Simulation summary

According to hybrid DFT (HSE06), technetium substituting for silicon in beta-silicon nitride (charge -2, spin 1/2, about C1 symmetry, nucleus: Tc with 5 N at 1.96 to 2.45 Å, part of the defect and with the most spin) (remark: transition-metal guests' couplings missed their lab check; the orbital term is left out, and may be large) has a principal value of A(⁹⁹Tc) smallest in magnitude of -48.7 MHz, an intermediate-magnitude principal value of the ⁹⁹Tc hyperfine tensor of -193 MHz, a largest-magnitude principal value of the ⁹⁹Tc hyperfine tensor of -464 MHz and a core-polarization correction to a_iso(⁹⁹Tc) of -64.6 MHz.